First-principles data

ordered Sn₀.₀₆₂₅Ge₀.₀₆₂₅Si₀.₈₇₅ [P4̄2m, #111], +0.8% isotropic strain within the (001) plane by DFT-LDA → calculated electronic band gap 0.22 eV
elpasolite Cs2LiLaCl6 [Fm-3m], +1.5% shear strain between [001] and [110] by vdW-DF-cx → calculated electronic band gap 4.69 eV
Cs₂NaScCl₆ [P4/mmm, #123], pressurized to 8 GPa by GGA-PBEsol → calculated electronic band gap 3.14 eV
CuPt-ordered Al₀.₅Ga₀.₅As [R3m, #160] by PBE0@PBE → calculated electronic band gap 1.98 eV